First-principles data

r²SCAN with HSE06 band edges predicts that Ag on Cd's site in AgCd2AlO4 (space group I-42m) (remark: further charges may be stable) has a (0/-1) level relative to the valence band maximum of 0.95 eV and a (0/-1) level's depth below the conduction band minimum of 0.41 eV.